Simulation summary

With r2SCAN+rVV10, we obtain for rhombohedral TlMg2SbO6 (No. 146) an elastic shear modulus of 70 GPa and an elastic modulus of 181 GPa.

With DFT (r2SCAN), we obtain for triclinic BaLa2Hf(BO3)4 (No. 2) an elastic shear modulus of 38 GPa and an elastic modulus of 102 GPa.

With r2SCAN+rVV10, we obtain for trigonal Pt3B8S14 (No. 147) an elastic shear modulus of 26 GPa and an elastic modulus of 67 GPa.

Calculations on trigonal GdSiBO5 (No. 144) with DFT (r2SCAN) yield an elastic shear modulus of 84 GPa and an elastic modulus of 216 GPa.

With DFT (r2SCAN), we obtain for ThP (Fm-3m) an elastic shear modulus of 58 GPa and an elastic modulus of 149 GPa.

With DFT (PBEsol), we obtain for cubic TiTc2Sb (No. 225) an elastic shear modulus of 105 GPa and an elastic modulus of 274 GPa.

Calculations on HfZrO4 (Cmmm) with DFT (r2SCAN) yield an elastic shear modulus of 103 GPa and an elastic modulus of 268 GPa.

With DFT (r2SCAN), we obtain for La3Y5Pd4 (P4/mmm) an elastic shear modulus of 28 GPa and an elastic modulus of 71 GPa.